Calculated properties

crystal	symmetry	functional	result
Ca2Pd2Ag3	C2/m	r2SCAN	mean Bader charge (Ca) 1.38 e; mean Bader charge (Pd) -0.98 e; mean Bader charge (Ag) -0.27 e
KMg3In2	Immm	r2SCAN	mean Bader charge (K) 0.73 e; mean Bader charge (Mg) 1.30 e; mean Bader charge (In) -2.31 e
sodium lithium neptunium sulfide NaLiNpS3	#11	r2SCAN	mean Bader charge (Na) 0.86 e; mean Bader charge (Li) 0.91 e; mean Bader charge (Np) 2.04 e; mean Bader charge (S) -1.27 e
vanadium carbide V4C	#141	r2SCAN	mean Bader charge (V) 0.50 e; mean Bader charge (C) -1.98 e
strontium bismuth telluride Sr4BiTe3	#221	r²SCAN+rVV10	mean Bader charge (Sr) 1.45 e; mean Bader charge (Bi) -1.42 e; mean Bader charge (Te) -1.46 e
Mo-Cu-Al compound Mo2CuAl5	#123	r2SCAN	mean Bader charge (Mo) -2.15 e; mean Bader charge (Cu) -0.68 e; mean Bader charge (Al) 1.00 e
Sc-Ru-Ir-Ga compound Sc2RuIrGa4	#38	r2SCAN	mean Bader charge (Sc) 1.62 e; mean Bader charge (Ru) -1.28 e; mean Bader charge (Ir) -1.71 e; mean Bader charge (Ga) -0.06 e
Pd-Pt-Ga compound Pd4Pt3Ga	#12	r2SCAN	mean Bader charge (Pd) 0.04 e; mean Bader charge (Pt) -0.36 e; mean Bader charge (Ga) 0.93 e
CHfN3Zr3	#221	r2SCAN	mean Bader charge (Hf) 2.08 e; mean Bader charge (Zr) 1.99 e; mean Bader charge (C) -2.15 e; mean Bader charge (N) -1.97 e
La-Rh-Ga compound La4Rh3Ga	#25	r2SCAN	mean Bader charge (La) 1.27 e; mean Bader charge (Rh) -1.42 e; mean Bader charge (Ga) -0.83 e
C6H12CoN8O8	#2	r²SCAN+rVV10	mean Bader charge (Co) 1.46 e; mean Bader charge (C) 0.94 e; mean Bader charge (O) -0.89 e; mean Bader charge (N) -0.70 e; mean Bader charge (H) 0.47 e
Ni-Cu-Ga compound Ni6CuGa3	#11	r2SCAN	mean Bader charge (Ni) -0.18 e; mean Bader charge (Cu) -0.01 e; mean Bader charge (Ga) 0.37 e
ZrCoNiGa	F-43m	r2SCAN	mean Bader charge (Zr) 1.48 e; mean Bader charge (Co) -0.56 e; mean Bader charge (Ni) -0.76 e; mean Bader charge (Ga) -0.16 e
copper gallium fluoride CuGaF6	#148	r2SCAN	mean Bader charge (Cu) 1.82 e; mean Bader charge (Ga) 2.23 e; mean Bader charge (F) -0.68 e
Sc-Au-Zn compound Sc2Au3Zn	#164	r2SCAN	mean Bader charge (Sc) 1.67 e; mean Bader charge (Au) -1.23 e; mean Bader charge (Zn) 0.34 e
C12H32N2O9	C2	r²SCAN+rVV10	mean Bader charge (C) 0.34 e; mean Bader charge (H) 0.22 e; mean Bader charge (O) -1.00 e; mean Bader charge (N) -1.15 e